Simulation summary

[DFT-HSE06] CaZrF6 (Cmme), neutral Ca-on-Zr antisite, 32-atom cell, from the pure elements (remark: doubtful: it includes the strain energy of another functional's geometry): formation energy = 10.9 eV
[DFT-HSE06] Ca2SnBi4 (I4/mmm), neutral Ca vacancy, 28-atom cell, from the pure elements (remark: doubtful: it includes the strain energy of another functional's geometry): formation energy = 2.3 eV
[DFT-HSE06] Mg2Sc2Au2AgZn (P-4m2), neutral Ag_Au (site 2 of 2), 32-atom cell, from the pure elements (remark: doubtful: it includes the strain energy of another functional's geometry): formation energy = 1.1 eV
[r²SCAN+D3(BJ)-ATM] GaAlNAs (P2221), neutral v_Al, 32-atom cell, from the pure elements: formation energy = 2.6 eV
[HSE06+D3(BJ)] TiPt4S10 (P-3m1), neutral v_Pt (site 1 of 2), 45-atom cell, from the pure elements (remark: doubtful: it includes the strain energy of another functional's geometry): formation energy = 6.6 eV
[DFT-r2SCAN] TiWRh3Co3 (P-4m2), neutral Rh_Ti, 32-atom cell, from the pure elements: formation energy = 3.4 eV
[DFT-HSE06] Cu3ZnAl2 (Imma), neutral v_Cu (14-fold site), 24-atom cell, from the pure elements (remark: doubtful: it includes the strain energy of another functional's geometry): formation energy = 0.2 eV
[DFT-HSE06] RaHfS3 (Amm2), neutral O_i, 30-atom cell, from the pure elements (remark: doubtful: it includes the strain energy of another functional's geometry): formation energy = -0.9 eV
[r²SCAN+D3(BJ)-ATM] Sc2SbTe (R-3m), neutral Sb vacancy, 28-atom cell, from the pure elements: formation energy = 3.8 eV
[DFT-r2SCAN] SrNiTeO6 (P312), neutral H_i, 27-atom cell, from the pure elements (remark: doubtful: it includes the strain energy of another functional's geometry): formation energy = -0.8 eV
[DFT-r2SCAN] RhZn15 (P312), neutral C_i, 48-atom cell, Rh-rich: formation energy = 3.1 eV
[DFT-PBEsol] FePt3Ni12 (I4/mmm), neutral v_Pt (site 2 of 2), 32-atom cell, from the pure elements: formation energy = 2.0 eV
[PET-OMat-S+D3(BJ) (machine-learned potential)] MgHgZn2Te4 (P3m1), neutral Zn-on-Hg antisite, 32-atom cell, from the pure elements: formation energy = -0.7 eV
[DFT-PBEsol] Ba3Mn2WO9 (P-3m1), neutral Li_i, 30-atom cell, from the pure elements: formation energy = 0.7 eV
[PET-MAD-S 1.6 (machine-learned potential)] ZrCu5 (P6/mmm), neutral v_Cu (12-fold site), 36-atom cell, Cu-rich: formation energy = 1.3 eV
[DFT-HSE06] Ca2Mg5As3N2 (I4/mmm), neutral v_Mg (site 2 of 2), 24-atom cell, from the pure elements (remark: doubtful: it includes the strain energy of another functional's geometry): formation energy = 4.9 eV